Crystal; Symmetry; System; Functional; Volume [Å³/atom]
Ti₄CdSnC₂; P6̄m2; biaxially strained by -1.2% in the (0001) plane; PET-OMAD-S (machine-learned potential); 14.3